First-principles data

Compound	Space group	Theory	Remark	Result
tetragonal Mg₆AgGa	I4/mmm, No. 139	vdW-DF-cx	doubtful: it includes the strain energy of another functional's geometry	formation energy -0.08 eV/atom
Hg3S2Se	Cmc21	hybrid DFT (HSE06)	doubtful: the gap is so narrow that the bands may be inverted	mean electron effective mass 0.03 m_e
tetragonal MgZn₅Y₄Mn₂	I4mm, No. 107	AM05	doubtful: it includes the strain energy of another functional's geometry	energy of mixing from Mg3Y2Mn and Zn3Y2Mn in the P4/mmm structure 4.952 meV/atom
SrMgPO4F	C2/c	hybrid DFT (HSE06)	doubtful	hole mass (harmonic mean over directions) 2.647 m_e